compound; space group; system; method; remark; result
orthorhombic Ba₂Cu₃O₅; #65; (1 0 0) face, slab thickness = 7.9 Å; r²SCAN; -; near-Fermi-level density of states (DOS, window half-width ≈ 0.2 eV) 0.745 states/eV per atom
hexagonal Ba₂LaAg₆; #191; (10-10) face, slab thickness = 14.4 Å; AM05; doubtful: it includes the strain energy of another functional's geometry; specific surface energy 0.81 J m⁻²
monoclinic Sr₂CaPbSe₄; #10; Pb_Ca⁰, 32-site supercell; r²SCAN; -; "theoretical widest band gap in the vicinity of the Fermi level 2.546 eV; theoretical energy separation between the highest filled and lowest empty states 2.546 eV"
Ti3CuPt2; P4/mmm; -; r²SCAN; -; "C33 263.5 GPa; C44 103.7 GPa; Poisson's ratio from the Hill-averaged bulk and shear moduli 0.331; speed of sound (longitudinal, polycrystalline) 5.016 km s⁻¹; polycrystalline transverse sound velocity 2.519 km s⁻¹; Debye characteristic temperature from elastic data 341.8 K"
trigonal TaW₄Mo; #164; -; r²SCAN; -; near-Fermi-level density of states (DOS, window half-width ≈ 0.4 eV) 0.403 states/eV per atom
TaPd2; Immm; (010) surface, 9.6 Å film; HSE; -; near-Fermi-level density of states (DOS, window half-width ≈ 0.2 eV) 0.523 states/eV per atom
Ta2MoGa2; P4/mbm; -; vdW-DF2; -; theoretical band gap 0.00 eV
orthorhombic Ta₂WMn; #51; -; LDA; -; near-Fermi-level density of states (DOS, window half-width ≈ 0.2 eV) 0.557 states/eV per atom